At the DFT-PBEsol level, GaAlPAs (space group P3m1) shows a lowest optical phonon frequency at Γ (imaginary shown as negative) of 75.97 cm-1.
At the DFT-PBEsol level, lithium orthoarsenate (space group P-43n) (ε_biax = +3% in the (001) plane) shows a hole effective mass (harmonic mean over directions) of 1.835 m0, a median energy of optical transitions of 9.457 eV, a strain energy of 6.951 meV per atom and an average in-plane stress (tensile positive) of 3.830 GPa.